First-principles data

VTi2Li2O7 in P2_1/m
functional: r²SCAN
largest spin moment on one atom: 1.000 μB

layered LiCoO2 in R-3m, +3% biaxial strain in the (0001) plane, other dimensions held
functional: PBE
remark: doubtful
static dielectric constant: 22.0

HfZr2TiN4 in C2
functional: PBE
volume: 11.4 Å³/atom

ordered In0.5Ga0.5S0.5Se0.5, 2D sheet
functional: r²SCAN
ionization potential: 6.29 eV

Na4CuO3 in Cc
functional: r²SCAN
volume: 14.1 Å³/atom

Zr2HfO6 in I4/mmm, under 6 GPa
functional: PBEsol
lattice constant a: 3.546 Å
lattice constant c: 15.04 Å
density: 8.023 g/cm³
mean distance to the nearest neighbour: 2.168 Å
shortest distance from Zr to its first shell of neighbours: 2.174 Å
longest distance from Zr to its first shell of neighbours: 2.176 Å

As3Sb in Pm, uniaxially strained by +0.8% along [001]
functional: PBEsol
volume: 23.5 Å³/atom

CdCsClI2 in Pmmm, fixed CsPbClI2 cell
functional: HSE06@PBE
calculated band gap: 2.29 eV

inverse perovskite InSm3N
functional: r²SCAN+D3(BJ)
density of states within about 0.2 eV of the Fermi level: 2.500 states/eV per atom
spin polarisation near the Fermi level: 63.72 %
largest spin moment on one atom: 5.255 μB

Hf3Na2Cl8 in R3m, (11-20) in-plane biaxial strain of +3%
functional: PBEsol
volume: 23.4 Å³/atom

TaTi7SiC3 in Cm, +3% [001]/[010] shear strain
functional: PBEsol
density of states within about 0.4 eV of the Fermi level: 0.682 states/eV per atom
energy relative to the unstrained cell: 0.510 meV/atom
shear stress: 0.381 GPa

In2CuAu in P-3m1
functional: PBEsol
formation energy: -0.13 eV/atom